When hexagonal close-packed nickel ((10-10) in-plane biaxial strain of -3%) is calculated with MACE-MPA-0 (machine-learned potential), the lowest optical phonon at the zone centre (negative if imaginary) is 145.1 cm⁻¹.
We ran PBEsol on NpS (Fm-3m) (+1.6% biaxial strain in the (001) plane) and found that its lowest optical phonon at the zone centre (negative if imaginary) is 287.7 cm⁻¹.
When HfZr3O8 (P-4m2) is calculated with PBEsol, the lowest optical phonon at the zone centre (negative if imaginary) is 45.06 cm⁻¹, the mean electronic relative permittivity is 5.480, the long-wavelength refractive index (mean over directions) is 2.341 and the birefringence (extraordinary less ordinary index) is -0.122.
When Y5O (R-3m) is calculated with SevenNet-l3i5 (machine-learned potential), the lowest optical phonon at the zone centre (negative if imaginary) is -250.4 cm⁻¹.
We ran r²SCAN on LaTlS2 (R-3m) and found that its lowest optical phonon at the zone centre (negative if imaginary) is 38.00 cm⁻¹.
We ran PBEsol on scandium niobate (Cmmm) (+1.6% strain along [100], no Poisson relaxation) and found that its lowest optical phonon at the zone centre (negative if imaginary) is -99.63 cm⁻¹, its mean electronic relative permittivity is 5.863 and its long-wavelength refractive index (mean over directions) is 2.421.
We ran r2SCAN+D3(BJ) on C4H12F4O2Se2Sn2 (P-1) and found that its lowest optical phonon at the zone centre (negative if imaginary) is 49.89 cm⁻¹.
When Ta2Ag9Ni (P4/mmm) is calculated with EAM (force field), the lowest optical phonon at the zone centre (negative if imaginary) is 53.24 cm⁻¹.
When RbHg2GaTe4 (I222) is calculated with PET-OMAD-S+D3(BJ) (machine-learned potential) (remark: doubtful: it relaxed to a cell whose proportions differ from the given one's by over 8%), the lowest optical phonon at the zone centre (negative if imaginary) is 10.63 cm⁻¹.
We ran PET-OMat-S (machine-learned potential) on a 2D form of SnMgSSe (in-plane strain: +0.75%, biaxial) and found that its lowest optical phonon at the zone centre (negative if imaginary) is 30.13 cm⁻¹.
When SRO (P63mc) is calculated with MACE-MPA-0 (machine-learned potential), the lowest optical phonon at the zone centre (negative if imaginary) is -146.4 cm⁻¹.
When Cd5ZnS3Te3 (Cm) is calculated with MACE-MPA-0 (machine-learned potential), the lowest optical phonon at the zone centre (negative if imaginary) is 30.20 cm⁻¹.
Experiment gives unstrained ZnS (zincblende, F-43m) an electronic permittivity of 5.07 and a refractive index of 2.25 (at 10600 nm). When 4H-zinc sulphide (+2% strain along [0001], no Poisson relaxation) is calculated with PBEsol, the lowest optical phonon at the zone centre (negative if imaginary) is 51.82 cm⁻¹, the mean electronic relative permittivity is 6.048 and the long-wavelength refractive index (mean over directions) is 2.459.
We ran MACE-MPA-0 (machine-learned potential) on Ca2PtO4 (Cmmm) and found that its lowest optical phonon at the zone centre (negative if imaginary) is 115.5 cm⁻¹.
We ran rVV10 on C8H6BrN3O2 (P-1) (at 1 GPa) and found that its lowest optical phonon at the zone centre (negative if imaginary) is 48.56 cm⁻¹.
We ran MACE-MPA-0 (machine-learned potential) on Y2TiFe3Ge4 (C222) and found that its lowest optical phonon at the zone centre (negative if imaginary) is 48.65 cm⁻¹.